NbMnRhAl in F-43m
functional: r2SCAN
Hill-averaged shear modulus GH: 120.0 GPa
polycrystalline Young's modulus (Hill): 305.2 GPa
elastic stiffness c11: 383.3 GPa
elastic stiffness c12: 142.8 GPa
elastic stiffness c44: 119.8 GPa

tetragonal Fe1 Ga1 N1 Ni2 in P4/mmm, #123
functional: PET-OMat-S (machine-learned potential)
Hill-averaged shear modulus GH: 71.86 GPa
polycrystalline Young's modulus (Hill): 192.5 GPa
elastic stiffness c11: 351.7 GPa
elastic stiffness c12: 136.7 GPa
elastic stiffness c13: 121.7 GPa
elastic stiffness c33: 338.2 GPa

Y12TlSn3 in P4/mmm
functional: SevenNet-0 (machine-learned potential)
Hill-averaged shear modulus GH: 8.16 GPa
polycrystalline Young's modulus (Hill): 23.16 GPa
elastic stiffness c11: 52.48 GPa
elastic stiffness c12: 46.58 GPa
elastic stiffness c13: 45.36 GPa
elastic stiffness c33: 53.50 GPa

SrCF in C2/m
functional: LDA
Hill-averaged shear modulus GH: 26.95 GPa
polycrystalline Young's modulus (Hill): 71.69 GPa
Poisson's ratio (Hill): 0.330
longitudinal wave velocity of the polycrystalline aggregate: 5.170 km/s
polycrystalline shear wave velocity: 2.605 km/s